| formula | space group | case | functional | result |
|---|---|---|---|---|
| orthorhombic Hg2MgSe3 | Imm2, #44 | (130) surface plane | DFT-r2SCAN | surface formation energy 0.29 J m⁻² |
| tetragonal Ir2DySi2 | P4/nmm, #129 | (201) surface plane | DFT-r2SCAN | WF 4.16 eV |
| alpha-MoMnO4 | - | - | Meep, on r2SCAN+U with the gap of HSE06 | wire-grid PER at 365 nm 0.2 dB; wire grid polarizer transmission (365 nm) 96 % |
| orthorhombic Ge2ON2 | Cmc2_1, #36 | - | DFT-r2SCAN | bulk modulus B 85 GPa |